Calculated properties

Q: What does GGA-PBEsol give for MnCrCaP2 in I-4m2?
A: The a-axis lattice constant is 3.824 angstrom, the lattice parameter c is 10.06 angstrom, the density ρ is 4.718 g/cm3, the mean nearest-neighbour distance is 2.419 angstrom, the minimum first-shell coordination distance d_min of Ca is 2.992 angstrom and the distance from Ca to its farthest first-shell neighbor is 3.159 angstrom.

Q: What does GGA-PBEsol give for VTiHfN3 in Imm2?
A: The a-axis lattice constant is 3.026 angstrom, the lattice parameter b is 4.283 angstrom, the lattice parameter c is 9.105 angstrom, the density ρ is 8.988 g/cm3 and the mean nearest-neighbour distance is 2.092 angstrom.

Task: estimate the HSE result for Bi3GaAl2Rb3H3 in R3 (uniaxial strain ∥ [1-100]: +1%).
Answer: a-axis lattice constant 7.869 angstrom, lattice parameter c 19.20 angstrom, density ρ 4.920 g/cm3, mean nearest-neighbour distance 2.215 angstrom and average lateral strain -0.292 %

Q: What does r2SCAN+rVV10 give for Mo2ReNbSe8 in Pmm2 (+1.5% (010) biaxial strain)?
A: The a-axis lattice constant is 3.420 angstrom, the lattice parameter b is 12.65 angstrom, the lattice parameter c is 5.876 angstrom, the density ρ is 7.202 g/cm3, the mean nearest-neighbour distance is 2.537 angstrom and the minimum first-shell coordination distance d_min of Nb is 2.578 angstrom.

Q: What does r²SCAN give for InK4I3Br2 in C2/m (uniaxial strain ∥ [010]: +2%)?
A: The a-axis lattice constant is 15.36 angstrom, the lattice parameter b is 7.042 angstrom, the lattice parameter c is 10.87 angstrom, the density ρ is 3.232 g/cm3, the mean nearest-neighbour distance is 3.359 angstrom and the minimum first-shell coordination distance d_min of In is 3.445 angstrom.

Task: estimate the r²SCAN result for gallium monophosphide (GaP) in Cmc21.
Answer: a-axis lattice constant 3.841 angstrom, lattice parameter b 6.653 angstrom, lattice parameter c 6.335 angstrom, density ρ 4.131 g/cm3, mean nearest-neighbour distance 2.357 angstrom and average distance between P and its 4 nearest neighbours 2.360 angstrom
As measured, GaP (zincblende, F-43m) has a density of 4.13 g/cm³ (300 K).

Q: What does r²SCAN give for La3RuZn2 in P4/mmm (-1.6% biaxial strain in the (001) plane)?
A: The a-axis lattice constant is 3.576 angstrom, the lattice parameter c is 11.68 angstrom, the density ρ is 7.210 g/cm3, the mean nearest-neighbour distance is 3.130 angstrom, the minimum first-shell coordination distance d_min of Ru is 3.074 angstrom and the distance from Ru to its farthest first-shell neighbor is 3.074 angstrom.

Q: What does r²SCAN give for InScY2N4 in Cmmm (+1.2% (001) biaxial strain)?
A: The a-axis lattice constant is 6.774 angstrom, the lattice parameter b is 9.636 angstrom, the lattice parameter c is 3.350 angstrom, the density ρ is 5.977 g/cm3, the mean nearest-neighbour distance is 2.344 angstrom and the minimum first-shell coordination distance d_min of N is 2.288 angstrom.

Q: What does r²SCAN give for digallium pentatelluride (Ga2Te5) in I4/m?
A: The a-axis lattice constant is 8.143 angstrom, the lattice parameter c is 6.918 angstrom, the density ρ is 5.630 g/cm3, the mean nearest-neighbour distance is 2.707 angstrom and the average distance between Ga and its 4 nearest neighbours is 2.652 angstrom.
In experiments on Ga2Te5 (I4/m), a = 7.913, c = 6.848 Å (tetragonal) and the density is 5.85 g/cm³ (tetragonal).

Q: What does r²SCAN give for AuCuLaGe2 in F222?
A: The a-axis lattice constant is 6.102 angstrom, the lattice parameter b is 6.111 angstrom, the lattice parameter c is 10.48 angstrom, the density ρ is 9.255 g/cm3, the mean nearest-neighbour distance is 2.682 angstrom and the average distance between Cu and its 4 nearest neighbours is 2.557 angstrom.

Q: What does HSE give for Zn4MgSSe4 in I-4m2 (uniaxial strain ∥ [001]: -1%)?
A: The a-axis lattice constant is 4.036 angstrom, the lattice parameter c is 28.27 angstrom, the density ρ is 4.569 g/cm3, the mean nearest-neighbour distance is 2.449 angstrom, the minimum first-shell coordination distance d_min of Se is 2.463 angstrom and the distance from Se to its farthest first-shell neighbor is 2.549 angstrom.

Q: What does r²SCAN give for BaO3 in Aea2?
A: The a-axis lattice constant is 5.865 angstrom, the lattice parameter b is 7.222 angstrom, the lattice parameter c is 6.332 angstrom, the density ρ is 4.589 g/cm3, the mean nearest-neighbour distance is 1.757 angstrom and the minimum first-shell coordination distance d_min of Ba is 2.686 angstrom.

Task: estimate the r²SCAN result for Ta2V3Ge in R-3m.
Answer: a-axis lattice constant 4.958 angstrom, lattice parameter c 12.64 angstrom, density ρ 10.88 g/cm3 and mean nearest-neighbour distance 2.634 angstrom

Q: What does HSE give for Ba2GeTe4 in P21/m?
A: The a-axis lattice constant is 7.760 angstrom, the lattice parameter b is 7.668 angstrom, the lattice parameter c is 9.580 angstrom, the density ρ is 5.259 g/cm3, the mean nearest-neighbour distance is 2.840 angstrom and the ∠(a, c) of the conventional cell is 108.2 degrees.

Task: estimate the r²SCAN result for Cs2NaInI4 in P2/m (+2% biaxial strain in the (001) plane).
Answer: a-axis lattice constant 9.059 angstrom, lattice parameter b 5.188 angstrom, lattice parameter c 8.794 angstrom, density ρ 3.887 g/cm3, mean nearest-neighbour distance 3.527 angstrom and minimum first-shell coordination distance d_min of In 3.533 angstrom

Task: estimate the r²SCAN result for HfZr2Cu in P4/mmm (+1.6% biaxial strain in the (001) plane).
Answer: a-axis lattice constant 3.222 angstrom, lattice parameter c 7.800 angstrom, density ρ 8.706 g/cm3, mean nearest-neighbour distance 2.932 angstrom, minimum first-shell coordination distance d_min of Cu 2.861 angstrom and distance from Cu to its farthest first-shell neighbor 3.222 angstrom